ScGaO3 in R-3 by r2SCAN → cell volume per atom 10.6 A^3/atom
Zn2Ca in Imma by r2SCAN → cell volume per atom 20.6 A^3/atom
RhMn2 in I4/mmm by r2SCAN → cell volume per atom 14.1 A^3/atom
YBi16Mg7O48 in Fmmm, no spin by r2SCANh → cell volume per atom 12.8 A^3/atom
Ga2GeTe in I-42d by r2SCAN+rVV10 → cell volume per atom 26.1 A^3/atom
NbPdTe5 in Cmcm by r2SCAN+rVV10 → cell volume per atom 28.0 A^3/atom
Ti7CrPb8O24 in Pm-3m by HSE06 → cell volume per atom 12.0 A^3/atom
magnesium sulphite in R-3 by r2SCAN → cell volume per atom 11.8 A^3/atom